Simulation summary

## ordered In0.25Ga0.5Al0.25Sb (001) surface in P-42m
r2SCAN+rVV10 results
surface energy per unit area: 0.76 J m-2

## ZnGa2SiAs4 in I-42m
DFT-r2SCAN results
ΔH_f: -0.37 eV atom⁻¹